According to DFT (PBEsol), a neutral Bi vacancy in hexagonal Na3Bi (P63/mmc) (24-atom cell) has a mean outward shift of the defect site's first shell of neighbours of 0.065 Å and a largest shift of a host atom of 0.494 Å.
At the PBE+D3(BJ) level, the neutral point defect V_S (site 2 of 2) in rhombohedral MoS2 (under +1.5% of biaxial strain in the (0001) plane, 36-atom cell) shows a mean outward shift of the defect site's first shell of neighbours of -0.008 Å and a largest shift of a host atom of 0.072 Å.
At the DFT (PBE) level, the neutral point defect Ga_As in SC16 GaAs (No. 205) (32-atom cell) shows a mean outward shift of the defect site's first shell of neighbours of -0.017 Å and a largest shift of a host atom of 0.268 Å.
According to DFT (r2SCAN), a neutral N vacancy (site 2 of 5) in In2Ga3N5 (Cm) (30-atom cell) has a mean outward shift of the defect site's first shell of neighbours of -0.024 Å and a largest shift of a host atom of 0.294 Å.
At the rev-vdW-DF2 level, the neutral point defect Mo_Se (site 3 of 3) in trigonal Mo1 Nb1 S1 Se3 (No. 156) (24-atom cell) shows a mean outward shift of the defect site's first shell of neighbours of -0.003 Å and a largest shift of a host atom of 0.296 Å.
At the DFT (PBE) level, the neutral point defect V_Si in quartz (SiO2) (No. 152) (27-atom cell) shows a mean outward shift of the defect site's first shell of neighbours of -0.097 Å and a largest shift of a host atom of 0.463 Å.
According to DFT (PBEsol), the neutral point defect V_N (next to 6 Ho) in cubic Ho3 N4 Sc1 (No. 221) (32-atom cell) (remark: not the ground state; doubtful: the run may have ended in a false, metastable or unconverged electronic or spin state) has a mean outward shift of the defect site's first shell of neighbours of 0.057 Å and a largest shift of a host atom of 0.057 Å.
According to DFT (r2SCAN), the neutral point defect V_Se in scheelite-type CaSeO4 (24-atom cell) has a mean outward shift of the defect site's first shell of neighbours of -0.330 Å and a largest shift of a host atom of 1.250 Å.
At the DFT (PBE) level, the neutral point defect Ga_P in tetragonal ordered Ga0.5Al0.5P (No. 115) (32-atom cell) shows a mean outward shift of the defect site's first shell of neighbours of 0.088 Å and a largest shift of a host atom of 0.133 Å.
According to DFT (r2SCAN), the neutral point defect W_Ta in rhombohedral ordered Ta0.5Nb0.5W2.5Mo0.5 (No. 160) (32-atom cell) has a mean outward shift of the defect site's first shell of neighbours of -0.021 Å and a largest shift of a host atom of 0.022 Å.
At the r²SCAN+rVV10 level, the neutral point defect V_Mo in monoclinic Mo1 Se2 Te2 Zr1 (No. 6) (24-atom cell) shows a mean outward shift of the defect site's first shell of neighbours of -0.009 Å and a largest shift of a host atom of 0.355 Å.
According to DFT (PBEsol), the neutral point defect Sb_Ga in CuAu-ordered In0.5Ga0.5Sb (No. 115) (32-atom cell) has a mean outward shift of the defect site's first shell of neighbours of 0.251 Å and a largest shift of a host atom of 0.254 Å.
According to DFT (PBEsol), the neutral point defect Al_In in orthorhombic ordered In0.25Ga0.5Al0.25Sb (No. 25) (under -2.25% of biaxial strain in the (100) plane ({100} on the underlying tetragonal axes), 32-atom cell) has a mean outward shift of the defect site's first shell of neighbours of -0.111 Å and a largest shift of a host atom of 0.116 Å.
At the DFT (r2SCAN) level, the neutral point defect V_Zn (site 4 of 7) in rhombohedral S4 Se2 Te1 Zn7 (No. 160) (42-atom cell) shows a mean outward shift of the defect site's first shell of neighbours of -0.234 Å and a largest shift of a host atom of 0.263 Å.
According to DFT (PBEsol), the neutral point defect V_As (site 1 of 3) in triclinic ordered AlP0.2Sb0.2As0.6 (No. 1) (30-atom cell) has a mean outward shift of the defect site's first shell of neighbours of -0.324 Å and a largest shift of a host atom of 0.752 Å.
At the DFT (PBEsol) level, the neutral point defect V_Sb (next to 1 Al and 3 Ga) in rhombohedral ordered Ga0.8Al0.2As0.4Sb0.6 (No. 160) (30-atom cell) shows a mean outward shift of the defect site's first shell of neighbours of -0.412 Å and a largest shift of a host atom of 0.717 Å.
At the PBE+D3(BJ) level, the neutral point defect V_Cd in rhombohedral Cd1 I4 Pb1 (No. 166) (24-atom cell) shows a mean outward shift of the defect site's first shell of neighbours of 0.005 Å and a largest shift of a host atom of 0.058 Å.
At the rev-vdW-DF2 level, the neutral point defect Se_Te in hexagonal Se1 Te1 W1 (No. 187) (24-atom cell) shows a mean outward shift of the defect site's first shell of neighbours of -0.038 Å and a largest shift of a host atom of 0.040 Å.
According to PBE+D3(BJ), the neutral point defect V_Se (site 1 of 3) in trigonal ordered AlSe0.75S0.25 (No. 156) (32-atom cell) has a mean outward shift of the defect site's first shell of neighbours of -0.253 Å and a largest shift of a host atom of 0.264 Å.
At the DFT (PBEsol) level, the neutral point defect V_Ni in δ-Al3Ni2 (30-atom cell) shows a mean outward shift of the defect site's first shell of neighbours of -0.004 Å and a largest shift of a host atom of 0.081 Å.
At the DFT (PBE) level, a neutral Ge vacancy (site 3 of 7) in Sn2Ge7Si3 (P3m1) (36-atom cell) shows a mean outward shift of the defect site's first shell of neighbours of -0.318 Å and a largest shift of a host atom of 0.744 Å.
At the DFT (r2SCAN) level, a neutral Ni vacancy in NiCu2 (Immm) (27-atom cell) shows a mean outward shift of the defect site's first shell of neighbours of -0.014 Å and a largest shift of a host atom of 0.024 Å.
At the PBE+D3(BJ) level, the neutral point defect V_S (site 2 of 3) in trigonal ordered SnS1.5Te0.5 (No. 156) (24-atom cell) shows a mean outward shift of the defect site's first shell of neighbours of 0.025 Å and a largest shift of a host atom of 0.647 Å.
At the DFT (LDA) level, the neutral point defect V_Hf in orthorhombic Hf1 N4 Nb2 Ta1 (No. 25) (32-atom cell) shows a mean outward shift of the defect site's first shell of neighbours of 0.059 Å and a largest shift of a host atom of 0.080 Å.
At the DFT (LDA) level, the neutral point defect V_Zn in trigonal ordered Mg0.5Cd0.25Zn0.25O (No. 156) (32-atom cell) shows a mean outward shift of the defect site's first shell of neighbours of 0.233 Å and a largest shift of a host atom of 0.388 Å.
At the DFT (PBE) level, a neutral N vacancy (site 3 of 6) in GaAl5N6 (Cm) (36-atom cell) shows a mean outward shift of the defect site's first shell of neighbours of -0.018 Å and a largest shift of a host atom of 0.061 Å.
At the DFT (r2SCAN) level, the neutral point defect V_Sn (site 1 of 3) in monoclinic ordered Sn0.25Si0.25Ge0.5 (No. 6) (24-atom cell) shows a mean outward shift of the defect site's first shell of neighbours of -0.250 Å and a largest shift of a host atom of 0.482 Å.
According to DFT (r2SCAN), a neutral Si vacancy (next to 3 Ni, 1 Pt and 5 Ti) in Ti2PtNiSi2 (Pmn21) (24-atom cell) has a mean outward shift of the defect site's first shell of neighbours of -0.064 Å and a largest shift of a host atom of 0.192 Å.
According to DFT (r2SCAN), the neutral point defect Ge_Sc (site 2 of 2) in tetragonal Ge1 Sc2 Te4 (No. 119) (35-atom cell) has a mean outward shift of the defect site's first shell of neighbours of 0.026 Å and a largest shift of a host atom of 0.203 Å.
According to DFT (PBEsol), the neutral point defect V_As (site 2 of 5) in trigonal Al4 As5 In2 N1 (No. 156) (36-atom cell) has a mean outward shift of the defect site's first shell of neighbours of -0.291 Å and a largest shift of a host atom of 0.320 Å.
According to DFT (r2SCAN), the neutral point defect Al_In (site 2 of 4) in monoclinic ordered In0.8Al0.2P0.2As0.8 (No. 8) (30-atom cell) has a mean outward shift of the defect site's first shell of neighbours of -0.146 Å and a largest shift of a host atom of 0.148 Å.
According to DFT (PBEsol), a neutral Ta vacancy in TaNbC2 (R-3m) (28-atom cell) has a mean outward shift of the defect site's first shell of neighbours of 0.046 Å and a largest shift of a host atom of 0.109 Å.